Simulation summary

According to DD-PBE0 on HSE06 geometries, the aluminum-yttrium pair (Al_Zr–Y_Hf) in hafnium zirconate [Pc] (polar orthorhombic phase, Hf and Zr in alternate (001) planes, charge -1, spin 1/2, about C1 symmetry, nucleus: Y with 7 O at 2.14 to 2.43 Å, part of the defect, 2.43 Å from the atom with the most spin) (remark: this charge is never the stable one) has a net spin on the atom (in its Voronoi cell) of -0.003 electrons.